DFT-PBEsol predicts that RbK4AgO2Te [P4/mmm] has a θ_D from the mean sound velocity of 201.3 K.
MACE-MPA-0 (machine-learned potential) gives BGa2NP2 [Cm] a θ_D from the mean sound velocity of 428.3 K.
DFT-PBEsol gives AlPSeZn [R3m] a θ_D from the mean sound velocity of 369.1 K.
SOGGA predicts that BiCa2NaO [P4/mmm] has a θ_D from the mean sound velocity of 343.1 K.
BEEF-vdW gives In2Ni [P4/mmm] a θ_D from the mean sound velocity of 246.4 K.
DFT-PBEsol gives BIn2P3 [I-4m2] a θ_D from the mean sound velocity of 361.3 K.
DFT-PBEsol predicts that AlAs3BIn [P3m1] has a θ_D from the mean sound velocity of 325.8 K.
DFT-PBEsol predicts that PtCuAl2 [I4/mmm] has a θ_D from the mean sound velocity of 273.2 K.
DFT-PBEsol predicts that PbPt4Si3Ti4 [I-42m] has a θ_D from the mean sound velocity of 333.5 K.
DFT-PBEsol gives Br2CaHg [R-3m] a θ_D from the mean sound velocity of 98.38 K.
DFT-PBEsol predicts that Hf2MoN3 [Immm] has a θ_D from the mean sound velocity of 451.9 K.
DFT-PBEsol gives GaNbNi4 [C2/m] a θ_D from the mean sound velocity of 396.7 K.
DFT-PBEsol gives scandium(III) telluride [C2/c] a θ_D from the mean sound velocity of 241.1 K.
DFT-PBEsol predicts that GeLu2MgO6 [R-3] has a θ_D from the mean sound velocity of 444.4 K.
DFT-PBEsol predicts that Mo4TaW3 [Pmm2] has a θ_D from the mean sound velocity of 369.9 K.
PET-MAD-S 1.6 (machine-learned potential) gives OS8W3 [Cmmm] a θ_D from the mean sound velocity of 393.9 K.